DFT results

| Compound | Space group | Theory | Result |
|---|---|---|---|
| PuS3 | P21/m | r2SCAN+rVV10 | distance to the convex hull 7 meV/atom; cohesive energy 4.63 eV/atom; mass per unit volume 6.01 g cm⁻³ |
| Co5Rh | Amm2 | DFT (r2SCAN) | cell volume per atom 11.3 Å³ per atom |
| C3H10CdNO7P | Cc, monoclinic | r2SCAN+rVV10 | heat of formation -0.98 eV/atom |
| C6H10CdCl4N2 | P21/c, monoclinic | r2SCAN+rVV10 | distance to the convex hull 124 meV/atom; cohesive energy 4.19 eV/atom; mass per unit volume 2.19 g cm⁻³ |